formula, space group, system, observed, theory, remark, result
a free-standing (101) film of 4 cation layers cut from polar orthorhombic (Pca21) HfO2, -, "polar axis c, with 1 × (OH⁻ added on the positive face and H⁺ added on the negative face) per 36 Å² cell", -, HSE06 on r²SCAN+rVV10 geometries, not checked against measurements, "surface energy per unit area (mean of both faces, relative to the crystal and free H2O at 0 K) 1.22 J/m^2; formation energy relative to monoclinic P21/c bulk and gas-phase H₂O at 0 K 762.9 meV per cation; bulk energy of the parent phase with respect to monoclinic P21/c bulk 72.4 meV per cation; E(products) − E(reactants) per pair of charges put on the faces when the bare slab takes up H₂O -2.587 eV"
T-phase (P42/nmc) Hf₀.₅Zr₀.₅O₂ (101) film with 8 layers of metal ions and vacuum on both sides, -, "indexed using lattice parameters 3.6, 3.6 and 5.2 Å, alternating planes of hafnium and zirconium, uptake of 4 H₂O per 45 Å² cell on each face", -, r²SCAN on r²SCAN+rVV10 geometries, the same calculation in r2SCAN+rVV10 missed its lab check, "surface energy per unit area (mean of both faces, relative to the crystal and free H2O at 0 K) -0.32 J/m^2; ΔE per adsorbed H₂O with respect to the clean film (negative when adsorption is favored) -1.124 eV"
(465)-oriented Ir surface, "Fm3̄m, no. 225", unreconstructed (111) vicinal, -, DFT (PBEsol), not checked against measurements, surface energy per unit area 2.98 J/m^2
"free-standing (112)-oriented anatase TiO₂ film (I41/amd, 8 cation layers thick)", -, without adsorbed species, -, r²SCAN on r²SCAN+rVV10 geometries, not checked against measurements, surface energy per unit area (mean of both faces) 0.99 J/m^2; magnitude of the vacuum-level step across the film 0.02 eV
a free-standing (-101) film of 8 cation layers cut from monoclinic (P21/c) ZrO2, -, with 1 × (O replaced by 2 F) on each face per 35 Å² cell, -, r²SCAN on r²SCAN+rVV10 geometries, not checked against measurements, "surface energy per unit area (mean of both faces, relative to the crystal and free HF and H2O at 0 K) 0.20 J/m^2; ΔE vs. bulk m-phase (P21/c) and free HF and H₂O at 0 K 56.7 meV per cation; surface reaction energy for HF on the bare film, per O swapped for 2 F with H₂O eliminated (negative if downhill) -2.783 eV; magnitude of the vacuum-level step across the film 0.00 eV"
substrate-free film of 10 cation planes cut parallel to (110) from a halite-type MgO crystal (Fm-3m), -, "2×2 cell, with 1 × (3 O replaced by 2 N) on each face per 50 Å² cell", -, PBEsol on r²SCAN+rVV10 geometries, not checked against measurements, "surface energy per unit area (mean of both faces, relative to the crystal and free NH3 and H2O at 0 K) 4.73 J/m^2; energy relative to the bulk rock salt (Fm-3m) phase and free NH3 and H2O at 0 K 731.3 meV per cation; total energy change from the clean film per replacement of 3 O by 2 N, with NH₃ uptake and H₂O release (exothermic if negative) 7.308 eV; magnitude of the vacuum-level step across the film 0.01 eV"
Cu, "Fm3̄m, no. 225", "crystal surface cut parallel to the (7 5 1̄) plane, unreconstructed (110) vicinal", -, RPBE on rescaled PBEsol geometries, not checked against measurements, surface energy per unit area 1.34 J/m^2
(101̄2)-oriented TaSi₂ surface, "P6₄22, no. 181", outer planes as cut: TaSi/Si/Si/Si at depths of 0.0/0.4/0.8/0.9 Å, -, RPBE//rev-vdW-DF2, not checked against measurements, surface energy per unit area (at mid-range chemical potentials) 2.33 J/m^2
(010)-oriented TiSi₂ surface, "Fddd, no. 70", "outer planes as cut: Ti/Si/Si/Ti at depths of 0.0/0.7/1.4/2.1 Å, axes: 4.8 × 8.3 × 8.5 Å", -, rev-vdW-DF2, not checked against measurements, surface energy per unit area (at mid-range chemical potentials) 2.71 J/m^2; surface energy per unit area (Si-poor limit) 2.67 J/m^2; surface energy per unit area (Si-rich limit) 2.74 J/m^2
a free-standing (010) film of 7 cation layers cut from β (C2/m) Ga2O3, -, "indexed on a 12.2 × 3.0 × 5.8 Å cell, bare", -, LDA on r²SCAN+rVV10 geometries, not checked against measurements; it may have no barrier to the lower form; only metastable, surface energy per unit area (mean of both faces) 1.77 J/m^2; energy relative to the bulk β (C2/m) phase 547.0 meV per cation; magnitude of the vacuum-level step across the film 0.19 eV
free-standing θ-Al₂O₃(100) slab (C2/m) with 6 cation layers, -, "indexed on a 11.8 × 2.9 × 5.6 Å cell, 2×1 cell, with 1 × (O replaced by 2 F) on each face per 33 Å² cell", -, LDA on r²SCAN+rVV10 geometries, not checked against measurements, "surface energy per unit area (mean of both faces, relative to the crystal and free HF and H2O at 0 K) 0.53 J/m^2; energy relative to the bulk α (corundum, R-3c) phase and free HF and H2O at 0 K 218.1 meV per cation; energy of the crystal that it was cut from relative to the bulk α (corundum, R-3c) phase 127.8 meV per cation; surface reaction energy for HF on the bare film, per O swapped for 2 F with H₂O eliminated (negative if downhill) -0.774 eV; magnitude of the vacuum-level step across the film 0.00 eV"
(112̄1)-oriented VSi₂ surface, "P6₂22, no. 180", outer planes as cut: VSi2/Si/VSi/VSi2 at depths of 0.0/0.3/0.4/1.8 Å, -, r²SCAN+rVV10//rev-vdW-DF2, not checked against measurements, surface energy per unit area 2.92 J/m^2
"wurtzite GaN (0001) slab model (space group P63mc, 4 cation layers, no substrate)", -, "2×2 surface unit cell, area 35 Å², 3 F⁻ added to the positively charged face and an equal number of H⁺ to the negatively charged face", -, PBEsol on r²SCAN+rVV10 geometries, not checked against measurements, "surface energy per unit area (mean of both faces, relative to the crystal and free HF at 0 K) 0.17 J/m^2; ΔE vs. bulk WZ (P63mc) + free HF at 0 K 45.3 meV per cation"
substrate-free film of 10 cation planes cut parallel to (110) from a halite-type ZnO crystal (Fm-3m), -, without adsorbed species, -, LDA on r²SCAN+rVV10 geometries, not checked against measurements, surface energy per unit area (mean of both faces) 1.83 J/m^2; ΔE vs. bulk WZ (P63mc) 509.3 meV per cation; energy of the crystal that it was cut from relative to the bulk wurtzite (P63mc) phase 216.6 meV per cation; magnitude of the vacuum-level step across the film 0.00 eV
MoSi2, -, "(310) surface, C11b structure, unreconstructed, vicinal to (110)", -, r²SCAN+rVV10 on rescaled PBEsol geometries, not checked against measurements, surface energy per unit area 2.89 J/m^2
(011)-oriented NiSi surface, "Pnma, no. 62", "outer planes as cut: Si2/Ni2/Ni2/Si2 at depths of 0.0/0.8/1.1/1.9 Å, axes: 5.2 × 3.4 × 5.6 Å", -, rev-vdW-DF2, not checked against measurements, surface energy per unit area 1.80 J/m^2
(243)-oriented Al surface, "Fm3̄m, no. 225", unreconstructed (111) vicinal, Al (Fm-3m): mean surface energy = 1.14 J/m² (in ultra high vacuum or helium), RPBE on rescaled PBEsol geometries, not checked against measurements, surface energy per unit area 0.87 J/m^2
(101)-oriented IrSi surface, "Pnma, no. 62", "outer planes as cut: Si/Ir2/Ir2/Si at depths of 0.0/0.2/1.9/2.1 Å, axes: 5.6 × 3.3 × 6.3 Å", -, optB88-vdW//rev-vdW-DF2, not checked against measurements, surface energy per unit area (at mid-range chemical potentials) 2.82 J/m^2
"free-standing SnO₂(110) (α-PbO₂-type parent phase, Pbcn, No. 60, thickness of 5 cation layers)", -, "Miller indices referred to a 4.7 × 5.7 × 5.2 Å cell, clean surface", -, r²SCAN on r²SCAN+rVV10 geometries, not checked against measurements, surface energy per unit area (mean of both faces) 1.51 J/m^2; energy relative to bulk rutile (P42/mnm) 415.6 meV per cation; excess energy of the underlying bulk polymorph over bulk rutile (P42/mnm) 50.4 meV per cation; magnitude of the vacuum-level step across the film 0.00 eV